Simulation summary

A neutral Ag antisite on the Pd site (Ag_Pd) (next to 4 Ag, 2 Bi and 6 Pd) in Pd5Ag2Bi (space group No. 12) (32 atoms per supercell) was studied in DFT (r2SCAN), where its density of electronic states g(E) within roughly 0.4 eV on either side of the Fermi level equals 0.399 states/eV per atom. Substitutional Mg on the In site (Mg_In) in HfPd2In (space group No. 123) (+1.6% biaxial strain in the (001) plane (indexed on the ordered cell), 1 in 8) was studied in hybrid DFT (HSE06), where its density of electronic states g(E) within roughly 0.4 eV on either side of the Fermi level equals 0.393 states/eV per atom.